First-principles data

Formula	Symmetry	Theory	S-wave velocity of the polycrystalline material [km s⁻¹]	θ_D from elastic constants [K]
SrScAlTeSe3	Aem2	DFT-PBEsol	1.855	202.2
monoclinic Cs6Au2IBr3	C2	DFT-PBEsol	1.058	97.10
orthorhombic Ta3W2Mo	Cmmm	EAM (force field)	2.444	317.8
tetragonal ScRuCo2C	P4/mmm	DFT-PBEsol	3.984	584.8
rhombohedral AlRhF6	R-3	vdW-DF	3.177	458.7
orthorhombic ScSbO4	Cmmm	DFT-PBEsol	4.151	604.1
Pd9Mg2Zn	P-3m1	PET-MAD-S 1.6 (machine-learned potential)	1.950	265.9
triclinic Ag2InAlS2Se2	P1	HISS	1.978	228.3
orthorhombic BeZn3S2Se2	Cmm2	DFT-PBEsol	2.816	348.6
monoclinic CsZnInBr2Cl4	C2	DFT-PBEsol	1.305	136.7
triclinic GaPTe2Se2	P1	DFT-PBEsol	1.574	171.1
IrPt2Cu	Pmmm	DFT (r2SCAN)	2.207	304.9
cubic BeHg3S4	P-43m	PET-OMAD-S (machine-learned potential)	1.762	210.9
orthorhombic MgHgS2	Pmn21	DFT (LDA)	1.913	231.6
tetragonal LaPdMnGe2	I-4m2	DFT-PBEsol	2.540	318.0
Li2GeS3	Imm2	DFT-PBEsol	2.135	264.6